We ran r2SCAN+rVV10 on GaEt3 adsorbed on α-cristobalite SiO2(101) with 4.9 single silanols per nm² (non-dissociative adsorption, θ = 0.61 nm⁻²) (remark: this method missed its lab check) and found that its adsorption energy (negative if bound) is -1.00 eV.
When the Br adatom on β-Si3N4(0001) bearing 6.0 NH2 and 6.0 NH groups per nm² (coverage of 0.67 nm⁻²) is calculated with r2SCAN+rVV10 (remark: not checked against measurements; a self-trapped state could be lower; the gap nearly closes, so it's sensitive to the cell and method), the adsorption energy (negative if bound) is -1.02 eV and the adsorption energy (against half a free Br2 molecule) is 0.15 eV.
We ran r2SCAN+rVV10 in VASP on SnEt4 adsorbed on hydroxylated α-Al2O3(0001), with 15.3 bridging OH per nm² (non-dissociative adsorption, θ = 0.73 nm⁻²) (remark: not checked against measurements) and found that its adsorption energy (negative if bound) is -0.80 eV.
We ran optB88-vdW//rev-vdW-DF2 on H2 adsorbed on Ru(10-15) with a precoverage of 5.9 C2H5 nm⁻² (slab cell with a surface area of 1.35 nm²) (remark: the same calculation in rev-vdW-DF2 missed its lab check on clean surfaces; the layer rearranges into a lower form than its reference; it may split as it lands; the search may have missed a lower arrangement of the layer) and found that its adsorption energy (negative if bound) is -0.24 eV and its change in adsorption energy from the clean surface (positive if weaker) is 0.31 eV.